First-principles data

| Crystal | Symmetry | Theory | Remark | Energy relative to the composition-weighted average of LaSe2 and LaS2 in their Immm forms [meV/atom] |
|---|---|---|---|---|
| La2Se3S | Imm2 | HISS+SOC | doubtful: it includes the strain energy of another functional's geometry | 30.96 |
| orthorhombic ordered LaSe0.5S1.5 | Imm2 | HISS+SOC | doubtful: it includes the strain energy of another functional's geometry | -16.96 |